r²SCAN predicts that ScNiRuZn (Pmmm, No. 47) has a bulk resistivity times mean free path along the axis where the product is largest of 19.2 ×10⁻¹⁶ Ω m².